{"formula": "β-Si3N4", "case": "vanadium on the silicon site, charge -1, spin 1, about Cs symmetry, nucleus: V with 4 N at 1.88 to 1.94 Å, part of the defect and with the most spin", "xc": "HSE06", "remark": "not checked against measurements", "C_Q(⁵¹V) [MHz]": 1.93, "EFG asymmetry parameter η": 0.12}
{"formula": "4H-SiC", "case": "complex of aluminum on the silicon site and vanadium on the silicon site, 4H polytype, charge -1, spin 1/2, on the hexagonal site of Si and the quasi-cubic site of Si, about Cs symmetry, nucleus: V with 4 C at 1.92 to 1.98 Å, part of the defect and with the most spin", "xc": "HSE06", "remark": "not checked against measurements", "C_Q(⁵¹V) [MHz]": -5.99, "EFG asymmetry parameter η": 0.21}
{"formula": "zinc blende SiGe", "case": "interstitial vanadium atom, an ordered alloy, charge 0, spin 1/2, about C3v symmetry, nucleus: V with 4 Si at 2.42 to 2.53 Å and 6 Ge at 2.78 to 2.85 Å, part of the defect and with the most spin", "xc": "HSE06", "remark": "not checked against measurements; the ground state is unsure", "C_Q(⁵¹V) [MHz]": -1.46, "EFG asymmetry parameter η": 0.00}
{"formula": "bixbyite In2O3", "sg": "#206", "case": "vanadium on the indium site, charge 0, spin 1, on the In site with 6 O at a mean 2.19 Å, about C2 symmetry, nucleus: V with 6 O at 2.02 to 2.15 Å, part of the defect and with the most spin", "xc": "PBEsol on HSE06 geometries", "remark": "not checked against measurements", "C_Q(⁵¹V) [MHz]": 6.42}
{"formula": "monoclinic ZrO2", "sg": "P21/c", "case": "vanadium (V, which isn't a vacancy) on Zr's site, charge +2, spin 1/2, about C1 symmetry, nucleus: V with 6 O at 1.71 to 2.35 Å, part of the defect, 2.86 Å from the atom with the most spin", "xc": "PBEsol on HSE06 geometries", "remark": "not checked against measurements; a lower, rearranged state exists", "C_Q(⁵¹V) [MHz]": -4.04}
{"formula": "BN", "sg": "#216", "case": "vanadium on the boron site, charge +1, spin 1/2, about D2d symmetry, nucleus: V with 4 N at 1.79 Å, part of the defect and with the most spin", "xc": "HSE06", "remark": "not checked against measurements", "C_Q(⁵¹V) [MHz]": -7.78, "EFG asymmetry parameter η": 0.00}
{"formula": "β-Ga2O3", "case": "vanadium on the gallium site, charge +1, spin 1/2, on the Ga site with 6 O at a mean 2.00 Å, about Cs symmetry, nucleus: V with 6 O at 1.87 to 2.07 Å, part of the defect and with the most spin", "xc": "HSE06", "remark": "not checked against measurements", "C_Q(⁵¹V) [MHz]": -7.55, "EFG asymmetry parameter η": 0.11}